HSE06 hybrid DFT predicts that the (110) surface of MgLaCuZn (F-43m) (7.3 Å film) has a DOS within ~0.2 eV of E_F of 0.701 states/eV per atom.

DFT-LDA gives the tetragonal ZrNbGa(1 0 0) surface (I4/mmm) (9.6 Å thick) (remark: doubtful: it includes the strain energy of another functional's geometry) a surface energy of 2.43 J/m^2.

r²SCAN+rVV10 gives the tetragonal MgRh2Ni(1 0 0) surface (I-4m2) (7.5 Å thick) a work function φ of 4.47 eV.

HSE06 hybrid DFT predicts that monoclinic Ag2Cu3F8 (C2/m) has a largest on-site spin moment of 0.842 μ_B.

HSE06 hybrid DFT gives neutral antisite germanium on the silicon sublattice (Ge_{Si}) in rhombohedral SnGe2Si3N8 (R-3m) (28-atom cell, μ_i = μ_i(pure element)) (remark: doubtful: it includes the strain energy of another functional's geometry) a defect formation enthalpy ΔH_f of 2.53 eV.

DFT (PBEsol) predicts that monoclinic In6NP3As2 (Cm) has a cell parameter a of 15.19 angstrom, a unit-cell edge length b of 4.096 angstrom, a unit cell dimension c of 9.760 angstrom and a lattice angle β of the conventional cell of 105.8 degrees.

r²SCAN-L predicts that TlIrCrO6 (P312) (remark: doubtful) has a DOS within ~0.4 eV of E_F of 0.482 states/eV per atom and a largest on-site spin moment of 1.913 μ_B.

BEEF-vdW gives hexagonal Zr4GaPN2 (P-6m2) (remark: doubtful: it includes the strain energy of another functional's geometry) a formation energy from the elements of -1.29 eV/atom.

vdW-DF-C09 gives the hexagonal MnFe2Co(11-20) surface (P-6m2) (6.1 Å thick) (remark: doubtful) a DOS within ~0.2 eV of E_F of 1.249 states/eV per atom, a spin polarization near the Fermi level of -0.77 % and a largest on-site spin moment of 2.691 μ_B.

r2SCAN meta-GGA predicts that the tetragonal HgGeSb2(1 1 0) surface (I-42d) (6.7 Å thick) has a surface energy of 0.42 J/m^2.

HSE06 hybrid DFT predicts that the rhombohedral MgNi4Ga3(10-10) surface (R-3m) (3.6 Å thick) has a DOS within ~0.2 eV of E_F of 0.354 states/eV per atom.

HSEsol predicts that the tetragonal Pb4GeSe5(1 1 0) surface (I4) (13.4 Å thick) has an ionization potential of 4.80 eV.